{"formula": "MgS(100) slab", "sg": "P4₂/mnm", "case": "10.2 Å thick film", "xc": "revTPSS", "VBM depth below vacuum [eV]": 6.67}
{"formula": "BiMnCuSe₃(100) slab", "sg": "P2₁/m", "case": "15.1 Å thick film", "xc": "DFT-r2SCAN", "remark": "not the ground state", "VBM depth below vacuum [eV]": 4.47}
{"formula": "LuYO₃(101̄1) slab", "sg": "R3̄", "case": "9.3 Å thick film", "xc": "DFT-PBEsol", "VBM depth below vacuum [eV]": 4.74}
{"formula": "Sc2CF2", "sg": "R-3m", "case": "sheet, 3 layers", "xc": "vdW-DF2", "VBM depth below vacuum [eV]": 5.31}
{"formula": "BiSbTe₂Se", "case": "neutral Se_Te (site 1 of 4) in a sheet, 20-atom simulation cell", "xc": "PBEsol+D3(BJ)", "remark": "doubtful", "VBM depth below vacuum [eV]": 5.54}
{"formula": "TlMgCsCl₆(112̄0) slab", "sg": "P312", "case": "9.9 Å thick film", "xc": "DFT-PBEsol", "VBM depth below vacuum [eV]": 7.02}
{"formula": "AgZnGaS3", "sg": "Cm", "case": "(010) surface, 5.7 Å film", "xc": "DFT-HSE06", "VBM depth below vacuum [eV]": 6.55}
{"formula": "NbS₂H", "sg": "R3m", "case": "two-dimensional (2D) nanosheet, 2 monolayers", "xc": "rev-vdW-DF2", "remark": "doubtful", "VBM depth below vacuum [eV]": 6.38}
{"formula": "InTeS", "sg": "P21/c", "case": "(010) surface, 10.4 Å film", "xc": "DFT-r2SCAN", "VBM depth below vacuum [eV]": 5.67}
{"formula": "ZnPbTe₂", "sg": "P3m1", "case": "two-dimensional (2D) nanosheet, 2 monolayers", "xc": "rVV10", "VBM depth below vacuum [eV]": 5.34}
{"formula": "PtCaH₄(100) slab", "sg": "Immm", "case": "11.6 Å thick film", "xc": "r2SCAN+rVV10+SOC", "VBM depth below vacuum [eV]": 5.17}
{"formula": "ZnHg₂CdS₄(100) slab", "sg": "I4̄2m", "case": "14.3 Å thick film", "xc": "mBEEF", "VBM depth below vacuum [eV]": 6.73}